[r2SCAN] B2 AlCo: density of states within about 0.2 eV of the Fermi energy = 0.354 states/eV per atom, mean Fermi speed = 3.294 10⁵ m/s
[revPBE] AlCoO3 (Pm-3m): density of states within about 0.2 eV of the Fermi energy = 0.666 states/eV per atom, spin polarization near the Fermi level = -63.15 %, maximum local spin moment = 0.605 μ_B
[vdW-DF2] orthorhombic Si4TiZr (No. 22): density of states within about 0.2 eV of the Fermi energy = 0.394 states/eV per atom
[PBE] rhombohedral Cu3Pt (No. 166): density of states within about 0.2 eV of the Fermi energy = 0.341 states/eV per atom, mean Fermi speed = 8.538 10⁵ m/s
[PBE] tetragonal AuCoMoTi (No. 99), -0.8% biaxial strain in the (001) plane: density of states within about 0.2 eV of the Fermi energy = 0.993 states/eV per atom, mean Fermi speed = 2.700 10⁵ m/s, energy relative to the unstrained structure = 1.601 meV/atom, average of the two in-plane principal stresses (tension taken as positive) = -1.945 GPa
[PBE] orthorhombic CoNiW2 (No. 47): density of states within about 0.2 eV of the Fermi energy = 0.735 states/eV per atom, mean Fermi speed = 3.746 10⁵ m/s
[r2SCAN+rVV10] trigonal SSe2Sn2Te (No. 156): density of states within about 0.2 eV of the Fermi energy = 0.440 states/eV per atom
[LDA] tetragonal Ca2NbO6V (No. 123): density of states within about 0.2 eV of the Fermi energy = 0.325 states/eV per atom, spin polarization near the Fermi level = 11.09 %, maximum local spin moment = 0.425 μ_B
[PBE] cubic O6RbW2 (No. 225): density of states within about 0.2 eV of the Fermi energy = 0.148 states/eV per atom
[r2SCAN] SrAg2Si2 (I4/mmm), +2% biaxial strain in the (001) plane: density of states within about 0.2 eV of the Fermi energy = 0.306 states/eV per atom, average of the two in-plane principal stresses (tension taken as positive) = 2.216 GPa
[PBE+D3(BJ)] monoclinic BiInSb2Te6 (No. 8), +1% uniaxial strain along [010] (remark: doubtful): density of states within about 0.2 eV of the Fermi energy = 0.064 states/eV per atom
[rev-vdW-DF2] rhombohedral PdTe (No. 166), on the lattice of PtTe: density of states within about 0.2 eV of the Fermi energy = 0.522 states/eV per atom, mean Fermi speed = 7.331 10⁵ m/s
[SCAN] monoclinic GePdPtSi (No. 6), +1.5% biaxial strain in the (001) plane, other dimensions held: density of states within about 0.2 eV of the Fermi energy = 0.242 states/eV per atom
[PBE] double perovskite Ba2CuO6W (remark: doubtful: the run may have ended in a false, metastable or unconverged electronic or spin state): density of states within about 0.2 eV of the Fermi energy = 0.257 states/eV per atom, maximum local spin moment = 0.000 μ_B
[PBEsol] Ge7C (Cm): density of states within about 0.2 eV of the Fermi energy = 0.079 states/eV per atom
[LDA] hexagonal BaMoS3 (No. 194), +1.6% biaxial strain in the (11-20) plane: density of states within about 0.2 eV of the Fermi energy = 0.511 states/eV per atom, spin polarization near the Fermi level = 38.05 %, maximum local spin moment = 1.021 μ_B
[PBE] hexagonal CGa2Ge (No. 194): density of states within about 0.2 eV of the Fermi energy = 0.222 states/eV per atom
[PBE] tetragonal O2Ru (No. 136): density of states within about 0.2 eV of the Fermi energy = 0.565 states/eV per atom
[PBE+D3(BJ)] NbWS2Se2 (P-6m2), +3% uniaxial strain along [0001], other dimensions held: density of states within about 0.2 eV of the Fermi energy = 0.482 states/eV per atom, energy relative to the unstrained structure = 2.682 meV/atom, σ (uniaxial, tension positive) = 1.572 GPa
[r2SCAN] rocksalt NTi (No. 225): density of states within about 0.2 eV of the Fermi energy = 0.409 states/eV per atom, mean Fermi speed = 7.300 10⁵ m/s, Hill-averaged shear modulus GH = 200.4 GPa, VRH-averaged elastic modulus E = 490.6 GPa, elastic modulus C11 = 613.5 GPa, elastic modulus C12 = 137.8 GPa; vs experiment: shear modulus 173 GPa (Brillouin scattering), Young's modulus 350 GPa, C11 625 GPa (cubic), C12 165 GPa (cubic)
[LDA] FeCo3 (P4/mmm): density of states within about 0.2 eV of the Fermi energy = 1.221 states/eV per atom, mean Fermi speed = 2.838 10⁵ m/s, spin polarization near the Fermi level = -52.94 %, maximum local spin moment = 2.391 μ_B
[WC] orthorhombic O4VW (No. 65), -2.4% uniaxial strain along [100]: density of states within about 0.2 eV of the Fermi energy = 0.517 states/eV per atom, spin polarization near the Fermi level = 49.12 %, maximum local spin moment = 1.530 μ_B, energy relative to the unstrained structure = 10.30 meV/atom, σ (uniaxial, tension positive) = -12.73 GPa
[LDA] hexagonal Rh3W (No. 194), +2% biaxial strain in the (0001) plane: density of states within about 0.2 eV of the Fermi energy = 0.753 states/eV per atom
[revPBE] orthorhombic CoMnNi6 (No. 25): density of states within about 0.2 eV of the Fermi energy = 1.144 states/eV per atom, spin polarization near the Fermi level = -58.01 %, maximum local spin moment = 3.050 μ_B